formula  symmetry  case  method  result
rhombohedral Nb2V3Al  R-3m, rhombohedral  biaxially strained by +1.2% in the (11-20) plane  PET-OMAD-S (machine-learned potential)  energy relative to the unstrained cell 2.714 meV/atom; mean in-plane stress, positive in tension 2.414 GPa
tetragonal GaAl2As3  I-4m2, tetragonal  -1% uniaxial strain parallel to [001]  DFT (r2SCAN)  energy relative to the unstrained cell 0.598 meV/atom; uniaxial stress, positive in tension -0.813 GPa